Calculations on a sheet of diantimony trisulfide (Sb2S3) (R-3m, no. 166) (3 monolayers) with PBE+D3(BJ) yield an IP of 5.52 eV.

Calculations on a sheet of CdMgCl4 (C2/m) (5 layers) with r2SCAN+D3(BJ)-ATM yield a cleaving energy of 0.16 J m-2.

With PBE+D3(BJ), we obtain for a sheet of SnPt2SSe5 (Cm) (1 layer) (remark: doubtful) an IP of 5.49 eV.

Calculations on the (11-20) surface of GaBNSb (P3m1) (8.6 Å film) with MS2 yield a WF of 4.38 eV.

Calculations on the Ag_Mg defect in T2-MgAl2C2 (1 out of 9) with r2SCAN+D3(BJ) (remark: doubtful) yield a total spin magnetic moment of the cell of 1 μ_B and a maximum atom-resolved spin moment of 0.159 μ_B.

Calculations on intermetallic Sr2Li2AlSn (P63mc, no. 186) with GGA-PBE (remark: doubtful: it includes the strain energy of another functional's geometry) yield an alloy formation enthalpy from the P63/mmc parent compounds SrLiSn and SrLiAl of -10.82 meV atom⁻¹.

Calculations on TaSiC2 (R3m, no. 160) with GGA-PBEsol yield a wavenumber of the lowest-lying optical phonon at the Brillouin zone centre (negative if imaginary) of 137.7 cm-1.

With vdW-DF-C09, we obtain for a neutral Ti vacancy (site 2 of 2) in ZrTi3Si8 (Amm2) (36-atom cell) a DOS near EF (about ±0.4 eV) of 0.272 states/eV per atom.

Calculations on the (11-20) surface of Ag2In (R3m) (6.1 Å film) with GGA-PBE (remark: doubtful) yield a DOS near EF (about ±0.2 eV) of 0.422 states/eV per atom.

With EAM (force field), we obtain for D03 Ta3W (Fm-3m, no. 225) a volume of 17.3 Å3/atom.

Calculations on intermetallic VCoPd3Ni3 (P-4m2, no. 115) with PW91 yield a DOS near EF (about ±0.4 eV) of 1.321 states/eV per atom, a spin polarisation near the Fermi level of -49.84 % and a maximum atom-resolved spin moment of 1.882 μ_B.

Calculations on a neutral Te interstitial in Zn3SSeTe (P3m1) (36-atom cell, from the pure elements) with GGA-PBE yield a formation enthalpy of 2.42 eV.

With WC, we obtain for the CSi7(010) surface (Cm, no. 8) (film 9.1 angstroms in thickness) a DOS near EF (about ±0.2 eV) of 0.287 states/eV per atom.

With GGA-PBEsol, we obtain for the beta-NiMn(110) surface (film 4.1 angstroms in thickness) a surface energy of 2.04 J m-2.

In experiments on bulk CaSe (NaCl structure, Fm-3m), the band gap is 3.85 eV (2 K, indirect, X-Gamma). With PBE0@PBE, we obtain for the rock salt calcium monoselenide(110) surface (Fm-3m, no. 225) (film 8.3 angstroms in thickness) a calculated VBM–CBM gap of 3.65 eV.

With GGA-PBEsol, we obtain for Zn substituting for Co in CoAl2 (P-3m1) (12.5% Zn) a DOS near EF (about ±0.4 eV) of 0.699 states/eV per atom, a spin polarisation near the Fermi level of -39.60 %, a total spin magnetic moment of the cell of 9.248 μ_B and a maximum atom-resolved spin moment of 1.508 μ_B.